compound	symmetry	method	net magnetic moment μ [μB/atom]
K3(BH4)H2	P3m1, trigonal	GGA-PBE	0.00